Calculated properties

GaAg2CaS4 in I-42m, tellurium substituting for sulfur, 1 in 16
functional: OFR2
density of states N(E) averaged over approximately EF ± 0.4 eV: 0.227 states/eV per atom

NbS in P3m1
functional: r²SCAN+rVV10
density of states N(E) averaged over approximately EF ± 0.4 eV: 0.565 states/eV per atom